Computed values

| crystal | symmetry | system | theory | remark | formation energy [eV] |
|---|---|---|---|---|---|
| Ca2RhAgN | P4/mmm | neutral Rh vacancy, 30-atom cell, from the pure elements | r2SCAN | - | 2.43 |
| monoclinic P1 Pt3 Y1 | Pm | neutral Y self-interstitial, 30-atom cell, from the pure elements | r2SCAN+SOC | doubtful: it includes the strain energy of another functional's geometry | 1.00 |
| rhombohedral ordered Mg0.5Cd0.5S | R3m | neutral Cd vacancy defect (site 1 of 2), 32-atom cell, from the pure elements | PET-OMat-S+D3(BJ) (machine-learned potential) | - | 3.95 |
| In4Ga3PAs6 | P1 | neutral Ga vacancy (site 3 of 3), 28-atom cell, from the pure elements | BLYP | doubtful: it includes the strain energy of another functional's geometry | 2.53 |
| rhombohedral Al1 Lu1 O6 Y2 | R-3 | neutral H at an interstitial site, 30-atom cell, from the pure elements | HSE06 | doubtful: it includes the strain energy of another functional's geometry | 3.02 |
| rhombohedral F6 Hg1 Mn1 | R-3 | neutral F self-interstitial, 32-atom cell, from the pure elements | TM | doubtful: it includes the strain energy of another functional's geometry | 0.46 |
| tetragonal As1 B4 P1 Sb2 | I-42m | neutral As on the P site, 40-atom cell, from the pure elements | HSE06 | - | 0.51 |
| tetragonal B2 Ir5 Mg2 Zn1 | P4/mbm | neutral Ir on the Zn site, 40-atom cell, from the pure elements | r2SCAN+SOC | doubtful: it includes the strain energy of another functional's geometry | 1.44 |
| orthorhombic ordered Cd0.75Hg0.25Se0.5Te0.5 | Amm2 | neutral Se on the Hg site, 32-atom cell, from the pure elements | r2SCAN+rVV10 | - | 1.61 |
| Ti8Ru3Pd | P4/mmm | neutral Ti vacancy (site 3 of 4), 48-atom cell, from the pure elements | r2SCAN+SOC | doubtful: it includes the strain energy of another functional's geometry | 3.60 |
| CrIr3 | P63/mmc | neutral Ir vacancy, 24-atom cell, Ir-rich | r2SCAN-L | doubtful: it includes the strain energy of another functional's geometry | 2.06 |
| Ga2AlN3 | C2221 | neutral H interstitial, 48-atom cell, from the pure elements | r2SCAN | - | 3.43 |
| rhombohedral Hf3 In1 Rh4 | R-3m | neutral Hf vacancy defect (8-fold site), 32-atom cell, from the pure elements | rev-vdW-DF2 | doubtful: it includes the strain energy of another functional's geometry | 2.86 |
| tetragonal Fe1 Hf1 Mg1 Sc1 | P4mm | neutral Hf on the Fe site, 32-atom cell, from the pure elements | PET-OMat-S (machine-learned potential) | - | 1.89 |
| hexagonal Pt1 Sc6 Se2 | P-62m | neutral Sc vacancy defect (11-fold site), 27-atom cell, from the pure elements | HSE06 | doubtful: it includes the strain energy of another functional's geometry | 0.79 |
| tetragonal Ba3 K1 Nb4 O12 | P4/mmm | neutral Ba vacancy defect (site 3 of 3), 40-atom cell, from the pure elements | PBEsol | doubtful | 3.60 |